According to r²SCAN+U, monoclinic FeBaF<sub>6</sub> in C2/m (remark: the magnetic order is undecided) has a largest atomic magnetic moment of 3.29 Bohr magnetons, a μ_0M_s of 0.42 T and an energetic preference for ferromagnetism over the lowest-lying alternative ordering of 0.0 meV per magnetic atom. According to r²SCAN+rVV10, CrVWO6 in P42nm has a largest atomic magnetic moment of 2.36 Bohr magnetons, a μ_0M_s of 0.00 T and an energetic preference for ferromagnetism over the lowest-lying alternative ordering of -11 meV per magnetic atom. At the PBE level, chalcopyrite FeCuS<sub>2</sub> shows a largest atomic magnetic moment of 2.94 Bohr magnetons, a μ_0M_s of 0.00 T, an absolute value of the spin polarization at E<sub>F</sub> of 0.0 % and an energetic preference for ferromagnetism over the lowest-lying alternative ordering of -400 meV per magnetic atom. In the lab, it shows an ordered moment of 3.8 μB (chalcopyrite, for Fe). At the r2SCAN level, tetragonal GaFeIr<sub>2</sub> in P4/mmm shows a largest atomic magnetic moment of 3.39 Bohr magnetons, a μ_0M_s of 0.94 T, an absolute value of the spin polarization at E<sub>F</sub> of 44 % and an energetic preference for ferromagnetism over the lowest-lying alternative ordering of 47 meV per magnetic atom.